First-principles data

* Fr4CuBr3 (Cmmm): GGA-PBEsol calculated band gap 2.10 eV
* MgNiO₃ (Pnma): HSE06 calculated band gap 1.11 eV
* BaMgZn2Ga2 (P-3m1): r²SCAN calculated band gap 0.00 eV
* Nb₂Si (I4/mcm): HSE06 calculated band gap 0.00 eV
* Hg5S2Te3 (I-4m2), (100) surface, 4.4 Å film: HSE06 (remark: doubtful: the cells may differ in a second way, such as a distortion that only some of them made, so their differences needn't come from the stated change) calculated band gap 1.58 eV
* (100)-oriented BaMg₂Ga₆ surface (Immm), 8.6-Å-thick slab: TM calculated band gap 0.00 eV
* (100)-oriented ZrAg₂ surface (I4/mmm), 7.0-Å-thick slab: r²SCAN+SOC calculated band gap 0.00 eV
* Ca₂HgSn (Fm3̄m): rev-vdW-DF2 (remark: doubtful: the gap is so narrow that the bands may be crossed or inverted) calculated band gap 0.02 eV
* (101̄1)-oriented Ca₅Pb₃ surface (P6₃/mcm), 13.0-Å-thick slab: HSE06 calculated band gap 0.00 eV
* (001)-oriented MgYGe surface (I4/mmm), 22.7-Å-thick slab: HSE06 calculated band gap 0.00 eV
* Pb₄SnSe₅ (C2/m): r²SCAN+rVV10 calculated band gap 0.29 eV
* (111)-oriented Rh₆Al₂B surface (Fm3̄m), 4.5-Å-thick slab: PBEsol+DMFT calculated band gap 0.00 eV
* Ag₂SiTe₃ (Cm): HSEsol calculated band gap 0.00 eV
* Y2LuScS6 (C2/m): HSE06 calculated band gap 1.53 eV
* (112̄0)-oriented Cd₂HgSSe₂ surface (P3m1), 8.5-Å-thick slab: HISS calculated band gap 2.27 eV
* W3MoS4Te4 (Cm), sheet, 2 layers: HISS calculated band gap 1.77 eV